Relaxed structures from a DFT study of AlHCp adsorbed on Al-terminated Ni2Al3(10-11)

They can include metastable forms and reference structures, such as a clean host or a free molecule. Learned potentials proposed many of the starting structures, and made any amorphous part.

A slab (Al61C5H6Ni30), relaxed in rev-vdW-DF2 with the first 50 atoms held:
102
Lattice="11.7163 0 0 -5.5533 10.3166 0 0 0 27.5" pbc="T T F"
Al 5.361 1.13 6
Al 1.908 3.193 6
Al -1.546 5.256 6
Al 6.716 7.32 6
Al 3.262 9.383 6
Al 2.685 0.572 6.108
Al 8.154 1.882 6.054
Al -0.769 2.635 6.108
Al 4.7 3.946 6.054
Al 7.493 4.698 6.108
Al 1.246 6.009 6.054
Al 4.039 6.762 6.108
Al -2.208 8.072 6.054
Al 0.585 8.825 6.108
Al 6.055 10.136 6.054
Ni 9.837 0.777 7.418
Ni 6.383 2.841 7.418
Ni 2.929 4.904 7.418
Ni -0.524 6.967 7.418
Ni -3.978 9.031 7.418
Ni 7.162 0.221 7.528
Ni 3.708 2.284 7.528
Ni 0.254 4.348 7.528
Ni -3.2 6.411 7.528
Ni 5.063 8.474 7.528
Al 2.598 0.427 8.839
Al -0.856 2.49 8.839
Al 7.407 4.553 8.839
Al 3.953 6.617 8.839
Al 0.499 8.68 8.839
Al 5.391 1.179 8.892
Al 8.184 1.932 8.946
Al 1.937 3.243 8.892
Al 4.73 3.995 8.946
Al -1.517 5.306 8.892
Al 1.276 6.059 8.946
Al 6.746 7.369 8.892
Al -2.178 8.122 8.946
Al 3.292 9.433 8.892
Al 6.085 10.185 8.946
Ni 7.074 0.074 10.257
Ni 3.62 2.138 10.257
Ni 0.166 4.201 10.257
Ni -3.287 6.264 10.257
Ni 4.975 8.328 10.257
Ni 0.945 1.582 10.366
Ni 9.207 3.645 10.366
Ni 5.753 5.708 10.366
Ni 2.299 7.771 10.366
Ni -1.155 9.835 10.366
Al 8.099 1.811 11.633
Al 6.006 10.058 11.633
Al 2.618 0.469 11.709
Al 5.432 1.218 11.736
Al -0.855 2.501 11.695
Al 4.639 3.84 11.699
Al 1.193 5.934 11.653
Al 3.955 6.621 11.696
Al 6.761 7.433 11.736
Al -2.257 7.966 11.678
Al 0.512 8.678 11.704
Al 1.954 3.302 11.755
Al 7.45 4.613 11.772
Al -1.487 5.33 11.826
Al 3.309 9.474 11.778
Ni 5.668 5.524 13.148
Ni 0.829 1.408 13.175
Ni 6.398 2.915 13.214
Ni 9.087 3.455 13.215
Ni 2.21 7.582 13.224
Ni -3.895 9.131 13.22
Ni -1.247 9.684 13.15
Ni 9.902 0.855 13.272
Ni 3.002 4.995 13.283
Ni -0.49 7.066 13.301
Al 5.261 1.192 14.411
Al 7.939 1.559 14.364
Al -0.701 2.738 14.426
Al 1.976 3.158 14.431
Al 1.069 5.711 14.413
Al 4.172 6.841 14.45
Al 6.878 7.218 14.371
Al 0.652 8.95 14.433
Al 5.915 9.793 14.39
Al 2.68 0.615 14.486
Al 3.286 9.353 14.486
Al -1.611 5.254 14.58
Al -2.235 8.062 14.608
Al 4.634 3.865 14.694
Al 7.407 4.506 14.697
Al -3.158 6.341 16.367
H -2.317 7.948 16.356
C 5.255 4.294 16.61
C 6.806 4.393 16.701
H 7.273 3.482 17.108
C 4.806 5.64 17.062
H 3.752 5.942 17.102
H 4.829 3.493 17.249
C 7.113 5.655 17.571
C 5.82 6.391 17.568
H 5.697 7.394 17.984
H 7.465 5.449 18.598

A slab (Al61C5H6Ni30), relaxed in rev-vdW-DF2 with the first 50 atoms held:
102
Lattice="11.7163 0 0 -5.5533 10.3166 0 0 0 27.5" pbc="T T F"
Al 5.361 1.13 6
Al 1.908 3.193 6
Al -1.546 5.256 6
Al 6.716 7.32 6
Al 3.262 9.383 6
Al 2.685 0.572 6.108
Al 8.154 1.882 6.054
Al -0.769 2.635 6.108
Al 4.7 3.946 6.054
Al 7.493 4.698 6.108
Al 1.246 6.009 6.054
Al 4.039 6.762 6.108
Al -2.208 8.072 6.054
Al 0.585 8.825 6.108
Al 6.055 10.136 6.054
Ni 9.837 0.777 7.418
Ni 6.383 2.841 7.418
Ni 2.929 4.904 7.418
Ni -0.524 6.967 7.418
Ni -3.978 9.031 7.418
Ni 7.162 0.221 7.528
Ni 3.708 2.284 7.528
Ni 0.254 4.348 7.528
Ni -3.2 6.411 7.528
Ni 5.063 8.474 7.528
Al 2.598 0.427 8.839
Al -0.856 2.49 8.839
Al 7.407 4.553 8.839
Al 3.953 6.617 8.839
Al 0.499 8.68 8.839
Al 5.391 1.179 8.892
Al 8.184 1.932 8.946
Al 1.937 3.243 8.892
Al 4.73 3.995 8.946
Al -1.517 5.306 8.892
Al 1.276 6.059 8.946
Al 6.746 7.369 8.892
Al -2.178 8.122 8.946
Al 3.292 9.433 8.892
Al 6.085 10.185 8.946
Ni 7.074 0.074 10.257
Ni 3.62 2.138 10.257
Ni 0.166 4.201 10.257
Ni -3.287 6.264 10.257
Ni 4.975 8.328 10.257
Ni 0.945 1.582 10.366
Ni 9.207 3.645 10.366
Ni 5.753 5.708 10.366
Ni 2.299 7.771 10.366
Ni -1.155 9.835 10.366
Al 4.663 3.848 11.628
Al 1.172 5.947 11.621
Al 6.004 10.047 11.643
Al 8.094 1.77 11.701
Al -0.848 2.497 11.694
Al 1.954 3.31 11.723
Al 7.418 4.568 11.691
Al 3.964 6.643 11.685
Al 6.772 7.419 11.734
Al -2.257 7.991 11.667
Al 2.642 0.467 11.761
Al 5.412 1.21 11.819
Al -1.496 5.339 11.753
Al 0.518 8.744 11.778
Al 3.319 9.462 11.827
Ni 0.852 1.427 13.139
Ni 9.117 3.488 13.141
Ni 5.644 5.55 13.13
Ni 6.465 2.93 13.245
Ni 2.985 4.995 13.201
Ni -0.522 7.011 13.232
Ni 2.185 7.594 13.175
Ni -3.932 9.091 13.21
Ni 9.877 0.872 13.274
Ni -1.27 9.634 13.299
Al -0.694 2.703 14.437
Al 1.997 3.153 14.395
Al 4.596 3.75 14.394
Al 7.512 4.795 14.441
Al 1.078 5.699 14.365
Al 4.043 6.782 14.434
Al 6.636 7.352 14.407
Al 5.948 9.96 14.43
Al -1.573 5.222 14.453
Al 2.559 0.567 14.603
Al 5.313 1.188 14.561
Al -2.398 7.796 14.554
Al 0.531 8.636 14.61
Al 3.329 9.346 14.606
Al 8.154 1.879 14.655
H -2.228 8.106 16.274
C 7.559 1.028 16.388
C 2.385 9.832 16.354
C 6.015 1.048 16.502
C 1.039 9.064 16.514
Al -1.762 9.784 16.49
H 5.642 1.949 17.018
H 1.156 8.109 17.056
H 3.087 9.605 17.179
C 0.074 10.047 17.193
H 8.027 1.52 17.261
H 0.218 10.09 18.291

A slab (Al61C5H6Ni30), relaxed in rev-vdW-DF2 with the first 50 atoms held:
102
Lattice="11.7163 0 0 -5.5533 10.3166 0 0 0 27.5" pbc="T T F"
Al 5.361 1.13 6
Al 1.908 3.193 6
Al -1.546 5.256 6
Al 6.716 7.32 6
Al 3.262 9.383 6
Al 2.685 0.572 6.108
Al 8.154 1.882 6.054
Al -0.769 2.635 6.108
Al 4.7 3.946 6.054
Al 7.493 4.698 6.108
Al 1.246 6.009 6.054
Al 4.039 6.762 6.108
Al -2.208 8.072 6.054
Al 0.585 8.825 6.108
Al 6.055 10.136 6.054
Ni 9.837 0.777 7.418
Ni 6.383 2.841 7.418
Ni 2.929 4.904 7.418
Ni -0.524 6.967 7.418
Ni -3.978 9.031 7.418
Ni 7.162 0.221 7.528
Ni 3.708 2.284 7.528
Ni 0.254 4.348 7.528
Ni -3.2 6.411 7.528
Ni 5.063 8.474 7.528
Al 2.598 0.427 8.839
Al -0.856 2.49 8.839
Al 7.407 4.553 8.839
Al 3.953 6.617 8.839
Al 0.499 8.68 8.839
Al 5.391 1.179 8.892
Al 8.184 1.932 8.946
Al 1.937 3.243 8.892
Al 4.73 3.995 8.946
Al -1.517 5.306 8.892
Al 1.276 6.059 8.946
Al 6.746 7.369 8.892
Al -2.178 8.122 8.946
Al 3.292 9.433 8.892
Al 6.085 10.185 8.946
Ni 7.074 0.074 10.257
Ni 3.62 2.138 10.257
Ni 0.166 4.201 10.257
Ni -3.287 6.264 10.257
Ni 4.975 8.328 10.257
Ni 0.945 1.582 10.366
Ni 9.207 3.645 10.366
Ni 5.753 5.708 10.366
Ni 2.299 7.771 10.366
Ni -1.155 9.835 10.366
Al 8.104 1.796 11.646
Al 4.641 3.878 11.641
Al -2.246 7.981 11.646
Al 6.011 10.052 11.637
Al 2.613 0.45 11.714
Al -0.835 2.521 11.724
Al 7.419 4.576 11.71
Al -1.495 5.352 11.748
Al 1.195 5.908 11.674
Al 3.964 6.642 11.722
Al 0.519 8.718 11.735
Al 5.408 1.242 11.751
Al 1.969 3.278 11.762
Al 6.773 7.408 11.774
Al 3.328 9.469 11.762
Ni 0.83 1.387 13.195
Ni 9.098 3.451 13.198
Ni 5.65 5.528 13.208
Ni -0.442 7.024 13.223
Ni 2.173 7.599 13.192
Ni -1.263 9.67 13.172
Ni 9.887 0.858 13.262
Ni 6.429 2.943 13.259
Ni 2.958 4.994 13.277
Ni -3.913 9.104 13.28
Al 5.346 1.129 14.44
Al 7.975 1.601 14.425
Al 4.512 3.673 14.41
Al -1.497 5.219 14.425
Al -2.306 7.808 14.427
Al 5.88 9.836 14.404
Al 2.728 0.656 14.464
Al -0.745 2.668 14.499
Al 1.846 3.203 14.451
Al 7.561 4.769 14.466
Al 4.076 6.838 14.469
Al 6.736 7.29 14.483
Al 3.228 9.366 14.456
Al 1.165 5.853 14.62
Al 0.565 8.884 14.566
H 1.185 6.212 16.301
Al 0.282 7.741 16.815
H -2.573 8.363 17.812
H -1.512 5.899 18.148
C -1.584 8.148 18.214
C -1.019 6.844 18.367
H -0.729 10.179 18.548
C -0.624 9.099 18.62
C 0.302 7.004 18.886
C 0.55 8.404 19.016
H 0.999 6.203 19.118
H 1.479 8.854 19.357

A slab (Al61C5H6Ni30), relaxed in rev-vdW-DF2 with the first 50 atoms held:
102
Lattice="11.7163 0 0 -5.5533 10.3166 0 0 0 27.5" pbc="T T F"
Al 5.361 1.13 6
Al 1.908 3.193 6
Al -1.546 5.256 6
Al 6.716 7.32 6
Al 3.262 9.383 6
Al 2.685 0.572 6.108
Al 8.154 1.882 6.054
Al -0.769 2.635 6.108
Al 4.7 3.946 6.054
Al 7.493 4.698 6.108
Al 1.246 6.009 6.054
Al 4.039 6.762 6.108
Al -2.208 8.072 6.054
Al 0.585 8.825 6.108
Al 6.055 10.136 6.054
Ni 9.837 0.777 7.418
Ni 6.383 2.841 7.418
Ni 2.929 4.904 7.418
Ni -0.524 6.967 7.418
Ni -3.978 9.031 7.418
Ni 7.162 0.221 7.528
Ni 3.708 2.284 7.528
Ni 0.254 4.348 7.528
Ni -3.2 6.411 7.528
Ni 5.063 8.474 7.528
Al 2.598 0.427 8.839
Al -0.856 2.49 8.839
Al 7.407 4.553 8.839
Al 3.953 6.617 8.839
Al 0.499 8.68 8.839
Al 5.391 1.179 8.892
Al 8.184 1.932 8.946
Al 1.937 3.243 8.892
Al 4.73 3.995 8.946
Al -1.517 5.306 8.892
Al 1.276 6.059 8.946
Al 6.746 7.369 8.892
Al -2.178 8.122 8.946
Al 3.292 9.433 8.892
Al 6.085 10.185 8.946
Ni 7.074 0.074 10.257
Ni 3.62 2.138 10.257
Ni 0.166 4.201 10.257
Ni -3.287 6.264 10.257
Ni 4.975 8.328 10.257
Ni 0.945 1.582 10.366
Ni 9.207 3.645 10.366
Ni 5.753 5.708 10.366
Ni 2.299 7.771 10.366
Ni -1.155 9.835 10.366
Al 8.116 1.79 11.643
Al 4.646 3.86 11.642
Al 1.196 5.919 11.633
Al -2.272 7.997 11.638
Al 2.614 0.445 11.71
Al -0.849 2.509 11.711
Al 7.415 4.568 11.706
Al 3.976 6.658 11.731
Al 0.505 8.696 11.695
Al 6.002 10.036 11.669
Al 5.422 1.219 11.767
Al 1.958 3.277 11.768
Al -1.497 5.351 11.764
Al 6.769 7.398 11.806
Al 3.312 9.47 11.783
Ni 0.846 1.419 13.178
Ni 9.086 3.477 13.191
Ni 5.632 5.526 13.182
Ni 2.183 7.578 13.16
Ni -1.239 9.656 13.177
Ni 9.912 0.847 13.261
Ni 6.445 2.91 13.274
Ni 2.964 4.963 13.252
Ni -0.487 7.057 13.258
Ni -3.937 9.131 13.256
Al 8.022 1.589 14.419
Al 4.545 3.67 14.419
Al 1.069 5.739 14.407
Al -2.378 7.831 14.412
Al 0.648 8.884 14.445
Al 2.733 0.62 14.473
Al 5.363 1.1 14.469
Al -0.746 2.708 14.472
Al 1.893 3.169 14.483
Al 7.511 4.773 14.461
Al -1.58 5.255 14.461
Al 3.994 6.716 14.519
Al 6.697 7.31 14.548
Al 3.293 9.324 14.501
Al 6.019 10.053 14.59
Al 5.025 8.316 16.345
H 5.874 9.896 16.33
H 2.074 5.818 17.507
C 2.738 6.638 17.78
H 1.347 8.391 17.838
H 4.706 5.613 17.96
C 4.112 6.525 17.999
C 2.351 7.992 17.972
C 4.63 7.842 18.315
C 3.481 8.738 18.303
H 3.514 9.799 18.543
H 5.544 8.022 18.885
